Calculated properties

[DFT-r2SCAN] HfZr3Ni4Ga2Sb2 (space group C2): excess enthalpy over a mechanical mixture of I-42d Zr2Ni2GaSb and I-42d Hf2Ni2GaSb = 0.485 meV per atom